Computed values

We ran PBEsol on Li8SiGeO8 in Amm2 (+1.6% uniaxial strain along [010]) and found that its harmonic average of the effective mass of holes over crystal directions is 2.633 m_0, its E(ε) − E(0) is 0.899 meV per atom and its σ_uniaxial (tensile > 0) is 2.285 GPa. We ran LDA on YMg3Si2 in P6/mmm (at a pressure of 0.5 GPa) and found that its electronic density of states near the Fermi level (within about 0.2 eV) is 0.453 states/eV per atom. When double perovskite Ba2ScNbO6 in Fm-3m is calculated with PBE, the mean atomic volume is 14 A^3/atom. We ran vdW-DF2 on ZrTiSi4 in F222 (at a pressure of 2.5 GPa) and found that its electronic density of states near the Fermi level (within about 0.2 eV) is 0.385 states/eV per atom. We ran r2SCAN on Li2CdSiS4 in I-4 and found that its c33 is 60.82 GPa and its c44 is 28.15 GPa. When In5AlN6 in P31m is calculated with r²SCAN+D3(BJ)-ATM, the harmonic average of the effective mass of holes over crystal directions is 0.248 m_0. When Mg5ZnO6 in C2/m (under biaxial strain of +2% in the (001) plane, other dimensions fixed) is calculated with PBE, the avg. NN distance r_NN is 2.150 Å, the minimum first-shell coordination distance d_min of Zn is 2.179 Å and the longest Zn–X distance (X = first-shell neighbor) is 2.198 Å. When SrScCuS3 in Cmcm (in the unit cell of SrLuCuS3) is calculated with r²SCAN+rVV10, the harmonic average of the effective mass of holes over crystal directions is 0.679 m_0.